CrAu₄ intermetallic (space group I4/m), (110)-oriented surface, 13.8 Å film; LDA; calculated band gap 0.00 eV
ordered Sb₂Se₁.₅Te₁.₅ (space group P1̄), P atom occupying a Se lattice site (3-fold site), 1 in 9; PBEsol+D3; calculated gap between filled and empty levels 0.000 eV
Hf₂CN(010) slab (space group C2/m), 4.9 Å film; rev-vdW-DF2 (remark: doubtful); density of states within about 0.2 eV of the Fermi level 0.491 states/eV per atom
ordered ZnSe₀.₃₇₅S₀.₁₂₅Te₀.₅ (space group I4̄m2); GGA-PBEsol; formation energy -0.52 eV/atom